Calculations on In6PNAs4 (Pmm2) (1 + 1 superlattice) with SevenNet-l3i5 (machine-learned potential) yield a θD from the mean sound velocity of 237.2 K.

Calculations on Mg6SSe5 (Cm) with PET-MAD-S 1.6 (machine-learned potential) yield a θD from the mean sound velocity of 270.5 K.

Calculations on PtAs2 (C2/c) with GGA-PBEsol yield a θD from the mean sound velocity of 286.3 K. When PtAs2 (Pa-3) is measured, the Debye temperature is 325 K (approximate).

Calculations on Bi2ScAlO6 (R3) (1 + 1 superlattice) with SevenNet-0 (machine-learned potential) yield a θD from the mean sound velocity of 365.2 K.

With PET-OMAD-S (machine-learned potential), we obtain for TaNb3Bi2P2 (Pmm2) a θD from the mean sound velocity of 309.5 K.